First-principles data

- AuBr2Cs2IRb2 in Cmmm, no. 65: HSE06 (remark: doubtful: it includes the strain energy of another functional's geometry) ΔH_mix relative to Cs2Rb2AuBr3 (Cmmm) and Cs2Rb2AuI3 (Cmmm) 10.23 meV atom⁻¹